First-principles data

Within r2SCAN, hexagonal MgO<sub>6</sub>Ra<sub>2</sub>Te (No. 186) is found to have a magnetic moment of 0.00 μB per atom.